compound; case; theory; remark; Hf 4f chemical shift with respect to HfF₄ vapour (solid's binding energy from the Fermi level, vapour's from the vacuum level) [eV]
monoclinic HfO₂(010) film contacted on both sides by Pt(111); "Hf atom (bonded to 6 O at 1.98 to 2.69 Å and 1 F at 2.13 Å; bonded to the added F; 3.0 Å into the monoclinic HfO2(010) from the electrode's outer plane) at interstitial F (1.9 Å into the monoclinic HfO2(010) from the electrode's outer plane) in a stack"; r²SCAN ΔSCF; "atoms' shifts narrowly missed their lab check; one small model of the interface; the oxide's binding energies are probably too high"; -9.05